Simulation summary

* an N dangling bond (backed by two Si) near the interface of Si3N4 on Si(001), 1.6 Å into the amorphous Si3N4 from interface 2, total charge +1, reaction: N-H → bare N + H in a nearby bond: r2SCAN (remark: one path at one site in one model; the atom ends bonded to another, not bare; a carrier stays in the bands, so the reacting atoms have another charge; not checked against measurements) back-reaction barrier, Eb,rev 1.02 eV, ΔE_rxn 2.02 eV
* α-cristobalite SiO2(101) with 4.9 single Si-OH groups per nm², reaction O-SiMe3* + SiH2Cl2 → O-SiH2Cl* + SiMe3Cl (inhibitor's displacement; following O-H* + SiMe3(NMe2) → O-SiMe3* + HNMe2; the grafted Si is bonded to one O of the surface), 1.63 nm² slab cell: rev-vdW-DF2//r2SCAN+rVV10 (remark: not checked against measurements; other bonds change too) activation energy of the reverse reaction starting from the adsorbed products 2.03 eV
* fluorinated rutile GeO2(110), with 5.6 terminal F and 5.6 bridging F per nm², etch step *GeF2 + HCl(g) → *GeF2-Cl + H (on 1 O) (HCl splitting its H-Cl bond), at a site with one Ge that starts bonded to O at 1.84, O at 1.84, O at 1.86, O at 1.86, F at 1.92 and F at 1.92 Å, 1.07 nm² cell: RPBE//r2SCAN+rVV10 (remark: not checked against measurements; other bonds change too; sensitive to the slab's thickness; the product isn't quite the equation's) back-reaction barrier 0.11 eV
* O vacancy near the HfO2/SiO2/Si0.75Ge0.25(001) interface (Si0.75Ge0.25 strained to Si), 2.6 Å into the amorphous SiO2 from interface 1, the upper (001) face of Si0.75Ge0.25 against SiO2, total charge 0, reaction: among the atoms of Si-Si + H2, a step that breaks H-H and forms Hf-O, Si-H and Si-H: r2SCAN+rVV10 (remark: one path at one site in one model; a more direct path may be much lower; not checked against measurements) back-reaction barrier, Eb,rev 3.81 eV
* C dangling bond (three Si back bonds) near the interface of SiO2 with the polar faces of 4H-SiC, 0.8 Å into the 4H-SiC from interface 2, the C face, (000-1), of 4H-SiC against SiO2, total charge 0, reaction: C-F + H2O → C-OH + HF: r2SCAN (remark: one path at one site in one model; an end point may not be fully relaxed; not checked against measurements) back-reaction barrier, Eb,rev 3.84 eV
* (0001) face of beta-Si3N4 bearing 6.0 fluorine atoms and 6.0 NH per square nanometer, etch step (*N)SiF3 + *Si-F → *N-*Si + SiF4(g), where the two that stay were already bonded before the step (SiF4 leaving, with a neighbour's F; once the site has reacted with 2 HF), lateral cell area of 1.50 nm²: rev-vdW-DF2//r2SCAN+rVV10 (remark: r2SCAN+rVV10 missed its lab check on barriers; a higher saddle may lie on the way; the product is barely a minimum; the saddle covers only part of the step) Ea,rev (from the adsorbed products) 0.04 eV
* normal As-As bond close to the interface between Al2O3 and the As-terminated In0.5Ga0.5As(001) surface, 1.2 Å into the In0.5Ga0.5As from interface 1, the upper As-terminated (001) face of In0.5Ga0.5As against Al2O3, total charge +1, reaction: among the atoms of As-H-As, a step that breaks As-As and As-H and forms As-As, O-H and Al-O: HSE06 (remark: one path at one site in one model; a more direct path may be much lower; more than one step, with one saddle converged; the products have a lower arrangement; not checked against measurements) back-reaction barrier, Eb,rev 0.36 eV
* H-terminated Si0.5Ge0.5(001)-(2×1) apart from the reaction site, pseudomorphically strained to Si (−2.0%), reaction Ge2H6(g) → GeH3* + GeH3* (dissociative adsorption) at the two atoms of one dimer (bare Ge and bare Ge), 2.36 nm² slab cell: HSE06-D3(BJ)//r2SCAN+rVV10 with a ωB97M-V cluster correction (remark: r2SCAN+rVV10 missed its lab check on barriers; one random arrangement of the alloy; other bonds change too; the product isn't quite the equation's) reverse barrier height Eb,rev 1.43 eV
* clean β-Ga2O3(010), ligand transfer O* + SiF4 → O-SiF3* + F*, which hands F to a top Ga atom (originally bonded to 3 O), lateral cell area of 1.37 nm²: rev-vdW-DF2//r2SCAN+rVV10 (remark: not checked against measurements; a higher saddle may lie on the way; the saddle covers only a later part of the step; the saddle covers only part of the step; the surface is metastable, as it has a lower form) transition-state energy relative to the final state, ETS − EFS 0.29 eV
* Si DB with Si_2O backbonding near the HfO2/Si(001) interface, 0.6 Å into the Si from interface 2, the lower (001) face of Si against HfO2, total charge 0, reaction: Si• + NH3 → Si-NH2 + H: r2SCAN+rVV10 (remark: one path at one site in one model; the bonds that change differ from those named; the released atom ends up bonded, not free; not checked against measurements) back-reaction barrier, Eb,rev 0.54 eV
* regular Hf-O bond near the a-HfO2/a-InGa3Zn2O8 interface, 3.0 Å into the amorphous HfO2 from interface 1, total charge 0, reaction: Hf-O + H2 → Hf-H + H-O: RPBE (remark: one path at one site in one model; the products have a lower arrangement; not checked against measurements) back-reaction barrier, Eb,rev 0.27 eV
* bare monoclinic HfO2(001), etch step Cl2(g) → Cl (on 1 Hf and 1 O) + Cl (on 2 Hf) (Cl2 breaking its Cl-Cl bond), 1.06 nm² cell: r2SCAN+rVV10 (remark: not checked against measurements; a barrierless path may exist; a higher saddle may lie on the way; the saddle covers only a later part of the step; the saddle covers only part of the step; the saddle may be that of another motion; the surface is metastable, as it has a lower form) transition-state energy relative to the final state, ETS − EFS 0.47 eV
* regular Si-Si bond site in the near-interface region of SiO2 on (001)-oriented Si0.5Ge0.5 pseudomorphically strained to Si, 1.6 Å into the Si0.5Ge0.5 from interface 1, total charge 0, reaction: Si-Si + H2 → Si-H + H-Si: RPBE (remark: one path at one site in one model; not checked against measurements) back-reaction barrier, Eb,rev 1.34 eV
* oxygen vacancy near the a-SiO2/a-InGaZnO4 interface (model 2), 1.2 Å into the amorphous InGaZnO4 from interface 1, total charge +1, reaction: H in the O vacancy → the vacancy + H on a nearby anion: HSE06 (remark: one path at one site in one model; the products have a lower arrangement; not checked against measurements) back-reaction barrier, Eb,rev 0.71 eV, ΔE_rxn 0.62 eV
* bare (100)-oriented MgO substrate, etch step *OH + *OH → *O + H2O(g) (H2O forming from OH and a neighbouring OH; once the site has reacted with 2 HCl), periodic slab with a lateral area of 1.41 nm²: rev-vdW-DF2//r2SCAN+rVV10 (remark: not checked against measurements; a higher saddle may lie on the way; the initial surface may have a lower form; the saddle covers only a later part of the step; the saddle covers only part of the step) reverse barrier height measured from the adsorbed product state 0.40 eV
* AlN(0001), with OH on three in four of the top Al atoms and H2O on the rest, etch step *Al + *OH + HBr(g) → *Al-Br + H2O(g) (HBr turning OH into H2O), 1.00 nm² cell: r2SCAN+rVV10 (remark: not checked against measurements; a higher saddle may lie on the way; other bonds change too; the polar slab has an unscreened field; the saddle covers only a later part of the step; the saddle covers only part of the step; the saddle may be that of another motion; the surface is metastable, as it has a lower form) reverse barrier height measured from the adsorbed product state 0.07 eV
* Ga DB (As_2O back-bonded) near Al2O3/GaAs(001) with Ga termination, 0.8 Å into the GaAs from interface 1, the upper cation-terminated (001) face of GaAs against Al2O3, total charge +1, reaction: Ga-H → bare Ga + H in a nearby bond: HSE06 (remark: one path at one site in one model; the bonds that change differ from those named; the products have a lower arrangement; not checked against measurements) back-reaction barrier, Eb,rev 0.20 eV
* Si(100)-(2×1), with one F on each dimer atom, etch step (*Si)SnF3 + HF(g) → *SiH + SnF4(g) (HF breaking the last Sn-Si back bond; once the site has reacted with 2 F2; Sn in place of the reacting Si atom), 1.18 nm² cell: r2SCAN+rVV10 (remark: this method missed its lab check on barriers; may include the relief of strain in an etched pit) reverse barrier height measured from the adsorbed product state 1.19 eV
* a Si dangling bond (backed by two Si and one O) near the interface of SiO2 on Si0.75Ge0.25(001) strained to Si, 0.7 Å into the Si0.75Ge0.25 from interface 2, total charge 0, reaction: Si-H + HF → Si-F + H2: HISS (remark: one path at one site in one model; an end point may not be fully relaxed; the products have a lower arrangement; not checked against measurements) back-reaction barrier, Eb,rev 1.67 eV, ΔE_rxn -0.22 eV
* missing O atom near the interface of amorphous Al2O3 with amorphous InGa3Zn2O8, 0.3 Å into the amorphous InGa3Zn2O8 from interface 1, total charge 0, reaction: the O vacancy + H2 → 2 H on its cations: RPBE (remark: one path at one site in one model; the products have a lower arrangement; not checked against measurements) back-reaction barrier, Eb,rev 0.57 eV, ΔE_rxn 0.78 eV
* a Si dangling bond (backed by two O and one Si) near the interface of SiO2 on Si(111), 1.4 Å into the amorphous SiO2 from interface 1, total charge +1, reaction: Si-H + H on an anion → bare Si + H2: r2SCAN (remark: one path at one site in one model; the same calculation in HSE06 missed its lab check) back-reaction barrier, Eb,rev 0.51 eV
* O vacancy near the interface of amorphous Al2O3 on bixbyite In2O3(001), 0.0 Å into the amorphous Al2O3 from interface 2, total charge +1, reaction: H in the O vacancy → the vacancy + H on a nearby anion: HISS (remark: one path at one site in one model; the products have a lower arrangement; not checked against measurements) back-reaction barrier, Eb,rev 1.14 eV, ΔE_rxn 1.00 eV
* a Ga dangling bond (backed by three N) near the interface of Si3N4 on the polar faces of GaN, 0.6 Å into the GaN from interface 1, the Ga face, (0001), of GaN against Si3N4, total charge 0, reaction: Ga-H + H′2 → Ga-H′ + HH′: r2SCAN (remark: one path at one site in one model; the H2 is bound to the site; the end is hardly a minimum; not checked against measurements) back-reaction barrier, Eb,rev 0.00 eV, ΔE_rxn 0.70 eV
* unpassivated Ir(111) surface, reaction Co(C5H5)(CO)* → Co(C5H5)* + CO* (further dissociation; following CoCp(CO)2 → Co(C5H5)(CO)* + CO*; the grafted Co is bonded to three Ir of the surface), 1.02 nm² slab cell: rev-vdW-DF2//r2SCAN+rVV10 (remark: not checked against measurements; a structure isn't fully relaxed; its electronic state is in doubt; other bonds change too; the saddle may be that of another motion) reverse barrier height Eb,rev 0.52 eV